a single Ag adatom on Pt(111) under 1.5% of biaxial tension | RPBE (remark: not checked against measurements) | hopping diffusion barrier in the easiest direction 0.108 eV
tantalum adatom on rhodium (110) | r2SCAN+rVV10 (remark: this method missed its lab check on barriers; the adatom is metastable, as it's lower once it enters or rearranges the surface; the slab's magnetism may be an artefact) | hopping diffusion barrier in the easiest direction 0.292 eV | hopping diffusion barrier in the second easiest direction 2.175 eV | barrier for exchange with a surface atom 0.273 eV
one Ti atom adsorbed on the Au(111) slab with an applied equibiaxial tensile strain of 1.5% | r2SCAN+rVV10 (remark: not checked against measurements) | hopping diffusion barrier in the easiest direction 0.050 eV | barrier for exchange with a surface atom 0.257 eV
single cobalt adatom on Cu(111) whose surface layer is a quarter Ge | PBEsol (remark: not checked against measurements; the added element's arrangement is assumed) | hopping diffusion barrier in the easiest direction 0.184 eV | barrier for exchange with a surface atom 0.479 eV